DFT results

Compound; Space group; Theory; Result
TiRhPtAu; I-4m2; r2SCAN; "mean atoms-in-molecules (AIM) basin volume for Ti 9.2 Å³; mean atoms-in-molecules (AIM) basin volume for Rh 16.0 Å³; mean atoms-in-molecules (AIM) basin volume for Pt 18.4 Å³; mean atoms-in-molecules (AIM) basin volume for Au 17.4 Å³"
Ho2RuB6; No. 55; r2SCAN; "mean atoms-in-molecules (AIM) basin volume for Ho 13.1 Å³; mean atoms-in-molecules (AIM) basin volume for Ru 14.6 Å³; mean atoms-in-molecules (AIM) basin volume for B 9.0 Å³"
Fe4CoGa2; No. 166; r2SCAN; "mean atoms-in-molecules (AIM) basin volume for Fe 11.6 Å³; mean atoms-in-molecules (AIM) basin volume for Co 12.4 Å³; mean atoms-in-molecules (AIM) basin volume for Ga 13.0 Å³"
C8H16CuN8Ni; No. 2; r2SCAN+rVV10; "mean atoms-in-molecules (AIM) basin volume for Cu 9.9 Å³; mean atoms-in-molecules (AIM) basin volume for Ni 12.7 Å³; mean atoms-in-molecules (AIM) basin volume for C 9.4 Å³; mean atoms-in-molecules (AIM) basin volume for N 16.7 Å³; mean atoms-in-molecules (AIM) basin volume for H 5.0 Å³"
C16H10O4; No. 2; r2SCAN+rVV10; "mean atoms-in-molecules (AIM) basin volume for C 9.2 Å³; mean atoms-in-molecules (AIM) basin volume for H 6.2 Å³; mean atoms-in-molecules (AIM) basin volume for O 14.4 Å³"
Sc3HfZn2; No. 123; r2SCAN; "mean atoms-in-molecules (AIM) basin volume for Sc 12.9 Å³; mean atoms-in-molecules (AIM) basin volume for Hf 32.5 Å³; mean atoms-in-molecules (AIM) basin volume for Zn 24.7 Å³"
Zr2Ni6Ge; No. 164; r2SCAN; "mean atoms-in-molecules (AIM) basin volume for Zr 13.3 Å³; mean atoms-in-molecules (AIM) basin volume for Ni 13.0 Å³; mean atoms-in-molecules (AIM) basin volume for Ge 14.6 Å³"
Ba3Al2Si4; No. 12; r2SCAN; "mean atoms-in-molecules (AIM) basin volume for Ba 27.6 Å³; mean atoms-in-molecules (AIM) basin volume for Al 10.4 Å³; mean atoms-in-molecules (AIM) basin volume for Si 33.0 Å³"
VCo9Al2; No. 123; r2SCAN; "mean atoms-in-molecules (AIM) basin volume for V 9.2 Å³; mean atoms-in-molecules (AIM) basin volume for Co 12.9 Å³; mean atoms-in-molecules (AIM) basin volume for Al 5.5 Å³"
FePd3Pt12; No. 123; r2SCAN; "mean atoms-in-molecules (AIM) basin volume for Fe 9.3 Å³; mean atoms-in-molecules (AIM) basin volume for Pd 13.5 Å³; mean atoms-in-molecules (AIM) basin volume for Pt 15.9 Å³"
Sc4CuC2Bi; No. 187; r2SCAN; "mean atoms-in-molecules (AIM) basin volume for Sc 10.9 Å³; mean atoms-in-molecules (AIM) basin volume for Cu 24.9 Å³; mean atoms-in-molecules (AIM) basin volume for C 18.4 Å³; mean atoms-in-molecules (AIM) basin volume for Bi 33.8 Å³"
Mg30NiFeO32; No. 123; r2SCAN+U; "mean atoms-in-molecules (AIM) basin volume for Mg 4.5 Å³; mean atoms-in-molecules (AIM) basin volume for Ni 8.7 Å³; mean atoms-in-molecules (AIM) basin volume for Fe 9.0 Å³; mean atoms-in-molecules (AIM) basin volume for O 13.9 Å³"
Zr3S; No. 82; r2SCAN; "mean atoms-in-molecules (AIM) basin volume for Zr 19.1 Å³; mean atoms-in-molecules (AIM) basin volume for S 20.7 Å³"
Sr3Sc2O5Cl2; No. 139; r2SCAN; "mean atoms-in-molecules (AIM) basin volume for Sr 17.3 Å³; mean atoms-in-molecules (AIM) basin volume for Sc 8.4 Å³; mean atoms-in-molecules (AIM) basin volume for O 14.7 Å³; mean atoms-in-molecules (AIM) basin volume for Cl 28.7 Å³"
PbAuAsO4; No. 13; r2SCAN; "mean atoms-in-molecules (AIM) basin volume for Pb 24.0 Å³; mean atoms-in-molecules (AIM) basin volume for Au 29.3 Å³; mean atoms-in-molecules (AIM) basin volume for As 7.6 Å³; mean atoms-in-molecules (AIM) basin volume for O 14.7 Å³"
Zr2Mo; No. 12; r2SCAN; "mean atoms-in-molecules (AIM) basin volume for Zr 18.3 Å³; mean atoms-in-molecules (AIM) basin volume for Mo 24.7 Å³"
Mn3Cr3Sb2O16; No. 8; r2SCAN+U; "mean atoms-in-molecules (AIM) basin volume for Mn 6.8 Å³; mean atoms-in-molecules (AIM) basin volume for Cr 7.4 Å³; mean atoms-in-molecules (AIM) basin volume for Sb 9.2 Å³; mean atoms-in-molecules (AIM) basin volume for O 12.8 Å³"
Ta3SCl7; No. 8; r2SCAN+rVV10; "mean atoms-in-molecules (AIM) basin volume for Ta 13.0 Å³; mean atoms-in-molecules (AIM) basin volume for S 24.6 Å³; mean atoms-in-molecules (AIM) basin volume for Cl 25.3 Å³"
Rb3(O2)F2; No. 71; r2SCAN; "mean atoms-in-molecules (AIM) basin volume for Rb 26.2 Å³; mean atoms-in-molecules (AIM) basin volume for O 16.4 Å³; mean atoms-in-molecules (AIM) basin volume for F 19.0 Å³"
SrAl3(BO3)4; No. 155; r2SCAN; "mean atoms-in-molecules (AIM) basin volume for Sr 14.9 Å³; mean atoms-in-molecules (AIM) basin volume for Al 3.2 Å³; mean atoms-in-molecules (AIM) basin volume for B 1.4 Å³; mean atoms-in-molecules (AIM) basin volume for O 13.1 Å³"
NaBa2Cu3S5; No. 12; r2SCAN; "mean atoms-in-molecules (AIM) basin volume for Na 9.1 Å³; mean atoms-in-molecules (AIM) basin volume for Ba 25.9 Å³; mean atoms-in-molecules (AIM) basin volume for Cu 12.5 Å³; mean atoms-in-molecules (AIM) basin volume for S 27.3 Å³"
Cs2NpO2F4; No. 12; r2SCAN+U; "mean atoms-in-molecules (AIM) basin volume for Cs 34.2 Å³; mean atoms-in-molecules (AIM) basin volume for Np 14.4 Å³; mean atoms-in-molecules (AIM) basin volume for O 17.2 Å³; mean atoms-in-molecules (AIM) basin volume for F 16.4 Å³"
Rb4Sc3PaSe8; R-3m; r2SCAN+rVV10; "mean atoms-in-molecules (AIM) basin volume for Rb 27.4 Å³; mean atoms-in-molecules (AIM) basin volume for Sc 11.4 Å³; mean atoms-in-molecules (AIM) basin volume for Pa 21.7 Å³; mean atoms-in-molecules (AIM) basin volume for Se 35.6 Å³"
Y3Ag3Ge2Si; No. 189; r2SCAN; "mean atoms-in-molecules (AIM) basin volume for Y 15.9 Å³; mean atoms-in-molecules (AIM) basin volume for Ag 21.1 Å³; mean atoms-in-molecules (AIM) basin volume for Ge 25.8 Å³; mean atoms-in-molecules (AIM) basin volume for Si 21.0 Å³"
NaBaIrH6; No. 216; r2SCAN; "mean atoms-in-molecules (AIM) basin volume for Na 10.4 Å³; mean atoms-in-molecules (AIM) basin volume for Ba 25.9 Å³; mean atoms-in-molecules (AIM) basin volume for Ir 20.4 Å³; mean atoms-in-molecules (AIM) basin volume for H 10.2 Å³"
PdF2; No. 61; r2SCAN; "mean atoms-in-molecules (AIM) basin volume for Pd 16.9 Å³; mean atoms-in-molecules (AIM) basin volume for F 12.5 Å³"
ScHf3Rh4; No. 47; r2SCAN; "mean atoms-in-molecules (AIM) basin volume for Sc 10.4 Å³; mean atoms-in-molecules (AIM) basin volume for Hf 13.2 Å³; mean atoms-in-molecules (AIM) basin volume for Rh 21.7 Å³"
BaBi2CoO2(PO4)2; No. 14; r2SCAN+U; "mean atoms-in-molecules (AIM) basin volume for Ba 23.9 Å³; mean atoms-in-molecules (AIM) basin volume for Bi 18.5 Å³; mean atoms-in-molecules (AIM) basin volume for Co 9.2 Å³; mean atoms-in-molecules (AIM) basin volume for P 2.8 Å³; mean atoms-in-molecules (AIM) basin volume for O 14.5 Å³"
CoIr6Pt; No. 12; r2SCAN; "mean atoms-in-molecules (AIM) basin volume for Co 9.3 Å³; mean atoms-in-molecules (AIM) basin volume for Ir 14.7 Å³; mean atoms-in-molecules (AIM) basin volume for Pt 14.5 Å³"
VMoRhIr; No. 47; r2SCAN; "mean atoms-in-molecules (AIM) basin volume for V 9.3 Å³; mean atoms-in-molecules (AIM) basin volume for Mo 13.4 Å³; mean atoms-in-molecules (AIM) basin volume for Rh 15.5 Å³; mean atoms-in-molecules (AIM) basin volume for Ir 18.0 Å³"
Ba5Pd2O9; No. 150; r2SCAN; "mean atoms-in-molecules (AIM) basin volume for Ba 23.7 Å³; mean atoms-in-molecules (AIM) basin volume for Pd 10.8 Å³; mean atoms-in-molecules (AIM) basin volume for O 13.9 Å³"
TiRh3Ga2; Cmmm; r2SCAN; "mean atoms-in-molecules (AIM) basin volume for Ti 9.0 Å³; mean atoms-in-molecules (AIM) basin volume for Rh 17.2 Å³; mean atoms-in-molecules (AIM) basin volume for Ga 11.5 Å³"